DFT results

| Crystal | Symmetry | Method | Result |
|---|---|---|---|
| Ba$_4$Mn$_2$TiSiO$_{12}$ | R$\bar{3}$m, #166 | DFT (r2SCAN) | maximum atomic magnetic moment μ$_{max}$ 2.46 μB; μ$_{0M}$ 0.00 T; energy of the lowest non-ferromagnetic order relative to the ferromagnetic state -22 meV per magnetic atom |
| TiVC$_2$ | P6$_3$/mmc, #194 | DFT (r2SCAN) | calculated E$_{gap}$ 0.00 eV |
| Ca$_2$Rh$_2$CdSn$_2$ | C2/m, #12 | a learned potential, which relaxed it where DFT didn't | volume of the structure optimised with an ML potential alone 23.04 Å³/atom; energy of formation from structural optimisation using only a machine-learning force field -0.431 eV/atom; energy above the hull after geometry optimization with a machine-learning force field alone 190 meV atom⁻¹ |
| HgB$_2$S$_4$ | P2$_1$/c, #14 | r2SCAN+rVV10 | net magnetization 0.00 μ_B/atom |
| TiRe$_3$B$_2$ | Fmm2, #42 | DFT (r2SCAN) | net magnetization 0.00 μ_B/atom |
| LaSeBr | P2$_1$/c, #14 | DD-r2SCANH with spin-orbit coupling | smallest vertical gap relative to the band gap E$_g$, both from DD-r2SCANH 0.04 eV |
| Li$_4$Zn$_2$Al$_4$Si$_5$ | I$\bar{4}$, #82 | DFT (r2SCAN) | net magnetization 0.00 μ_B/atom |
| La$_2$Co$_7$O$_2$S$_8$ | P$\bar{4}$m2, #115 | DFT (r2SCAN) | maximum atomic magnetic moment μ$_{max}$ 2.25 μB; μ$_{0M}$ 0.00 T; energy of the lowest non-ferromagnetic order relative to the ferromagnetic state -173 meV per magnetic atom |
| hauerite (manganese disulfide) | Pa$\bar{3}$, #205 | DFT (r2SCAN) | net magnetization 0.00 μ_B/atom |
| KLiZrF6 | P4/nmm | DFT (r2SCAN) | mass per unit volume 3.09 g/cm^3; ΔE vs. competing phases 31 meV atom⁻¹; energy of cohesion 5.15 eV/atom |
| YSbTe | Pnma, #62 | DFT (r2SCAN) | mean atomic volume 28.5 Å³/atom |
| Li$_2$CuSi | F$\bar{4}$3m, #216 | DFT (r2SCAN) | mass per unit volume 3.58 g/cm^3; ΔE vs. competing phases -15 meV atom⁻¹; energy of cohesion 3.21 eV/atom; Fermi-level density of states 0.25 per eV per atom |
| KAu$_3$O$_2$ | P$\bar{3}$m1, #164 | rev-vdW-DF2 | mean atomic volume 22.8 Å³/atom |
| Li$_2$FeO$_3$ | Fdd2, #43 | r2SCAN+U | calculated E$_{gap}$ 0.86 eV |
| yttrium titanium tantalate (YTiTaO$_6$) | P$\bar{3}$1c, #163 | hybrid DFT (HSE06) | mean atomic volume 12.4 Å³/atom |
| NaSrP | F$\bar{4}$3m, #216 | r2SCAN+rVV10 | net magnetization 0.00 μ_B/atom |